[DFT (LDA)] CaTiO₃-based perovskite alloy with 1 Ba on the Ca sublattice and 1 Zr on the Ti sublattice per 8 formula units, single quasirandom configuration, fully relaxed at zero pressure (remark: not checked against measurements; the perovskite cell's tilts and polarity may come from its cation order): ΔE vs. 0.875 CaTiO₃ (perovskite) + 0.125 BaZrO₃ (perovskite) = 145.2 meV per formula unit